Computed values

Q: What does DFT-PBEsol give for Nb9Ir (space group C2/m)?
A: The average DOS within approximately ±0.2 eV of the Fermi level is 0.890 states/eV per atom.

Task: estimate the optPBE-vdW result for Fe2Ni5Zn (space group I4/mmm).
Answer: average DOS within approximately ±0.2 eV of the Fermi level 0.834 states/eV per atom, spin polarization near the Fermi level -49.71 % and maximum site-projected spin moment 2.505 Bohr magnetons

Q: What does r²SCAN+SOC give for Mn2AlPt (space group P4/mmm) (remark: not the ground state)?
A: The average DOS within approximately ±0.2 eV of the Fermi level is 0.344 states/eV per atom, the maximum site-projected spin moment is 3.715 Bohr magnetons and the maximum on-site orbital magnetic moment (absolute value) is 0.035 Bohr magnetons.

Q: What does DFT (r2SCAN) give for UCo4Al (space group F-43m)?
A: The average DOS within approximately ±0.2 eV of the Fermi level is 1.246 states/eV per atom.